compound	symmetry	method	partial charge on hydrogen from Bader analysis [e]
Ba₂Pt₃H₁₂	I4/mmm	r2SCAN meta-GGA	-0.28
MgRh₃H₄	P4/mmm	r2SCAN meta-GGA	-0.16